DFT results

revPBE predicts that AuSbTeSe (space group R3m, no. 160) has a mean atomic volume of 26.5 Å³ per atom.
PBEsol gives Bi₂TiAlO₆ (bismuth titanium aluminum oxide) (space group Amm2, no. 38) (-1% uniaxial strain along [010]) a mean atomic volume of 11.8 Å³ per atom.